orthorhombic BaCdO₂ (Pnma) by PBEsol, with HSE06's band energies → acoustic-phonon resistivity share ρ_ac/ρ for electrons (nearest 5%) 0.00 %, τ_m (electrons) 25 fs, electron mobility μ_e along the most favorable axis, from full electron–phonon matrix elements 130 cm²/Vs, magnitude of the Seebeck coefficient at an electron concentration of 10¹⁸ cm⁻³ in that model 300 μV K⁻¹, conduction-band density-of-states mass from the HSE06 band structure 0.33 m_0, μ(m*_DOS/m_0)^(3/2) for electrons 25 cm²/Vs
wurtzite GaN (P63mc), carriers: electrons by PBEsol, with HSE06's band energies → acoustic-phonon resistivity share ρ_ac/ρ for electrons (nearest 5%) 15 %, conduction-band density-of-states mass from the HSE06 band structure 0.20 m_0
hexagonal BaZnOTe (P6₃mc) by PBEsol, with HSE06's band energies → acoustic-phonon resistivity share ρ_ac/ρ for electrons (nearest 5%) 5 %, τ_m (electrons) 23 fs, electron mobility μ_e along the most favorable axis, from full electron–phonon matrix elements 220 cm²/Vs, magnitude of the Seebeck coefficient at an electron concentration of 10¹⁸ cm⁻³ in that model 280 μV K⁻¹, conduction-band density-of-states mass from the HSE06 band structure 0.25 m_0, acoustic-phonon contribution to the hole resistivity, to the nearest 5% 5 %
chalcopyrite NaPN2 (I-42d) by PBEsol, with HSE06's band energies → acoustic-phonon resistivity share ρ_ac/ρ for electrons (nearest 5%) 20 %, τ_m (electrons) 22 fs, electron mobility μ_e along the most favorable axis, from full electron–phonon matrix elements 46 cm²/Vs, magnitude of the Seebeck coefficient at an electron concentration of 10¹⁸ cm⁻³ in that model 440 μV K⁻¹, conduction-band density-of-states mass from the HSE06 band structure 0.88 m_0, acoustic-phonon contribution to the hole resistivity, to the nearest 5% 20 %